Computed values

PbCO2Cl (C2/m), +2% biaxial strain in the (010) plane; DFT-PBEsol (remark: without LO-TO splitting); highest phonon wavenumber at q = 0 (without LO–TO splitting) 1627 cm-1
orthorhombic tin selenide (Pnma), +2.25% shear strain between [010] and [100]; optB88-vdW (remark: without LO-TO splitting); highest phonon wavenumber at q = 0 (without LO–TO splitting) 174 cm-1
ScZrRhCu (F-43m), +2.25% biaxial strain in the (001) plane; DFT-r2SCAN (remark: without LO-TO splitting); highest phonon wavenumber at q = 0 (without LO–TO splitting) 246 cm-1
Bi2S2Se (Immm); DFT-PBEsol (remark: without LO-TO splitting); highest phonon wavenumber at q = 0 (without LO–TO splitting) 213 cm-1
SrCa3Pb6Ga2 (R3m); DFT-PBEsol (remark: without LO-TO splitting); highest phonon wavenumber at q = 0 (without LO–TO splitting) 154 cm-1
W2IrPt (P4/mmm); DFT-r2SCAN (remark: without LO-TO splitting); highest phonon wavenumber at q = 0 (without LO–TO splitting) 186 cm-1
PdAuIn2 (Fm-3m), on the lattice of PdNiIn2; PET-OMAD-S (machine-learned potential) (remark: without LO-TO splitting); highest phonon wavenumber at q = 0 (without LO–TO splitting) 168 cm-1
InAlP2 (I-42d); DFT-HSE06 (remark: without LO-TO splitting); highest phonon wavenumber at q = 0 (without LO–TO splitting) 443 cm-1
ilmenite cadmium metastannate, +0.75% uniaxial strain along [11-20]; DFT-PBEsol (remark: without LO-TO splitting); highest phonon wavenumber at q = 0 (without LO–TO splitting) 594 cm-1
Cu2NiAl3 (P4/mmm); HSE12s (remark: without LO-TO splitting); highest phonon wavenumber at q = 0 (without LO–TO splitting) 361 cm-1
SrYAl4 (F-43m), -1% biaxial strain in the (110) plane; PET-OMAD-S (machine-learned potential) (remark: without LO-TO splitting); highest phonon wavenumber at q = 0 (without LO–TO splitting) 349 cm-1
CsO3 (P21); DFT-r2SCAN (remark: doubtful: differences from other cells or methods may come from unequal k-meshes, smearings or other settings; without LO-TO splitting); highest phonon wavenumber at q = 0 (without LO–TO splitting) 1080 cm-1